Computed values

formula  symmetry  theory  lowest ω_opt(Γ) (< 0 if imaginary) [1/cm]
SnZnF6  Fm-3m  DFT-LDA  -100.0
Al3Ru2  I4/mmm  DFT (PBEsol)  144.9